Computed values

TaAg<sub>2</sub>LaBa<sub>2</sub>O<sub>8</sub> (P4/mmm) was studied in DFT-r2SCAN, where its wavelength at the reflectance minimum equals 500 nm and its dip reflectance equals 8 %. YThPt6 (P4/mmm) was studied in DFT-r2SCAN, where its unscreened plasma energy of the conduction electrons equals 4.10 eV, its lowest bare plasma energy over all polarisations equals 3.57 eV, its lowest-energy plasmon equals 13.27 eV, its absorptance averaged over the solar spectrum in the opaque limit equals 47 %, its light transmittance τ<sub>v</sub> of a 10 nm layer equals 9 % and its bandwidth of hyperbolic dispersion equals 0.00 eV. Cs2PtTeSe (Imm2) was studied in DFT-HSE06, where its calculated direct gap E<sub>g</sub>^dir equals 2.42 eV, its calculated band gap including spin-orbit coupling equals 1.82 eV and its calculated lowest direct energy gap with spin–orbit effects equals 2.34 eV. Cu<sub>3</sub>Ni (C2/m) was studied in DFT-r2SCAN (remark: metallic, and in good metals electrons carry most of the heat), where its electronic heat conductivity λ<sub>e</sub> at 300 K by the Wiedemann–Franz–Lorenz law equals 260 W m⁻¹ K⁻¹, its Pugh's ratio B/G equals 2.79, its longitudinal speed of sound equals 5.35 km/s, its shear sound velocity equals 2.64 km/s, its average acoustic velocity equals 2.96 km/s, its θ<sub>D</sub> equals 395 K and its κ<sub>ph</sub>,min equals 1.2 W m⁻¹ K⁻¹. Within r2SCAN+rVV10, NbAgS<sub>3</sub> (P-1) is found to have a hole DOS effective mass of 1.6 mₑ, a valence-band effective DOS at 300 K of 4.9e+19 cm^-3 and an energy separation ΔE to the next valence band of 0.41 eV. Within r2SCAN+rVV10, InTe2 (C2/m) is found to have a N(E<sub>F</sub>) with SOC of 0.06 per eV per atom. Within r2SCAN+rVV10, AcAgCs<sub>2</sub>I<sub>6</sub> (P-3m1) is found to have a mean atomic volume of 45 Å³ per atom. Within DFT-r2SCAN, Pt<sub>2</sub>Mg<sub>3</sub> (P-3m1) is found to have an average Bader volume of Mg of 6.3 Å³ and an average Bader volume of Pt of 36.4 Å³. SnRhCe (P-62m) was studied in DFT-r2SCAN, where its Ce 5d PDOS per atom integrated over occupied states equals 2.3, its E<sub>F</sub>-referenced center of mass of the occupied Ce 5d partial DOS equals -2.31 eV, its Ce 4f PDOS per atom integrated over occupied states equals 1.1, its E<sub>F</sub>-referenced center of mass of the occupied Ce 4f partial DOS equals -0.50 eV, its Rh 4d PDOS per atom integrated over occupied states equals 8.3 and its E<sub>F</sub>-referenced center of mass of the occupied Rh 4d partial DOS equals -2.39 eV. CdSrTl<sub>2</sub>Cl<sub>6</sub> (R-3) was studied in r2SCAN+rVV10, where its mean atomic volume equals 30 Å³ per atom. Cs2CoPd2S4 (Fmmm) was studied in r2SCAN+rVV10 shifted to the HSE06 gap, where its n(0) equals 2.46, its ε<sub>inf</sub> equals 6.05, its index of refraction at 589 nm equals 2.79, its long-wavelength birefringence equals 0.215, its birefringence at 589 nm equals 0.301 and its photon energy hν at the 1 per micron onset of direct absorption equals 2.32 eV. CuSc<sub>3</sub>Se (Cmcm) was studied in DFT-r2SCAN, where its elastic modulus c<sub>11</sub> equals 121 GPa, its elastic modulus c<sub>12</sub> equals 63.1 GPa, its elastic modulus c<sub>13</sub> equals 48.5 GPa, its elastic modulus c<sub>22</sub> equals 93.2 GPa, its elastic modulus c<sub>23</sub> equals 67.3 GPa and its elastic modulus c<sub>33</sub> equals 129 GPa. rubidium tetrabromozincate (P2<sub>1</sub>/c) was studied in r2SCAN+rVV10, where its formation enthalpy equals -1.6 eV/atom. Within DFT-r2SCAN, Cr<sub>6</sub>V<sub>5</sub>Ti (Immm) is found to have a Ti 3d PDOS per atom integrated over occupied states of 2.9, an E<sub>F</sub>-referenced center of mass of the occupied Ti 3d partial DOS of -1.78 eV, a V 3d PDOS per atom integrated over occupied states of 3.9, an E<sub>F</sub>-referenced center of mass of the occupied V 3d partial DOS of -1.49 eV, a Cr 3d PDOS per atom integrated over occupied states of 5.2 and an E<sub>F</sub>-referenced center of mass of the occupied Cr 3d partial DOS of -1.62 eV. BaTi4(PO4)6 (R-3) was studied in r2SCAN shifted to the HSE06 gap, where its n(0) equals 1.82, its ε<sub>inf</sub> equals 3.32, its index of refraction at 589 nm equals 1.87, its long-wavelength birefringence equals 0.022, its birefringence at 589 nm equals 0.022 and its Abbe's number equals 24. Within DFT-r2SCAN, In<sub>8</sub>PtMg<sub>2</sub> (P4/mmm) is found to have a R at λ = 450 nm of 85 %, a R at λ = 550 nm of 84 %, a R at λ = 633 nm of 84 % and a R at λ = 650 nm of 84 %. MnRbAs (P4/nmm) was studied in r2SCAN+rVV10, where its Bader partial charge averaged over Rb sites equals 0.71 e, its Bader partial charge averaged over Mn sites equals 0.81 e and its Bader partial charge averaged over As sites equals -1.52 e. Within DFT-HSE06, LiBiTi2O6 (R3) is found to have a calculated bandgap energy of 4.0 eV. Within DFT-r2SCAN, Tm<sub>2</sub>PmK<sub>3</sub>O<sub>6</sub> (C2/m) is found to have a shortest Tm–O distance of 2.27 angstrom, a shortest Pm–O distance of 2.37 angstrom and a shortest K–O distance of 2.72 angstrom. Within DFT-r2SCAN, PdCa<sub>2</sub>F<sub>6</sub> (P4<sub>2</sub>/mnm) is found to have a G of 21.6 GPa, an E of 59.3 GPa, a Poisson ratio of 0.37, a theoretical density of 3.63 g/cm^3, a bulk modulus under hydrostatic loading of 73.8 GPa and a universal anisotropic index of 5.6. Within DFT-r2SCAN, FeNbB (Pnma) is found to have a Bader partial charge averaged over Nb sites of 1.24 e, a Bader partial charge averaged over Fe sites of 0.00 e and a Bader partial charge averaged over B sites of -1.24 e. K3NaPu2O6 (C2/c) was studied in r2SCAN+U, where its magnitude of m<sub>s</sub>(Pu) with SOC equals 3.45 μB and its total spin magnetic moment with spin-orbit coupling equals 7.71 μB per formula unit. Ca6ZrSe8 (Fm-3m) was studied in r2SCAN+rVV10, where its elastic modulus c<sub>11</sub> equals 106 GPa, its elastic modulus c<sub>12</sub> equals 18.5 GPa and its elastic modulus c<sub>44</sub> equals 26.3 GPa. InRb<sub>4</sub>Ge<sub>3</sub>Br<sub>12</sub> (Im-3m) was studied in r2SCAN+rVV10, where its indium 5s density of states at the Fermi energy per eV per indium atom equals 0.64, its indium 5p density of states at the Fermi energy per eV per indium atom equals 0.042, its germanium 4s density of states at the Fermi energy per eV per germanium atom equals 0.021, its germanium 4p density of states at the Fermi energy per eV per germanium atom equals 0.15 and its bromine 4p density of states at the Fermi energy per eV per bromine atom equals 0.044.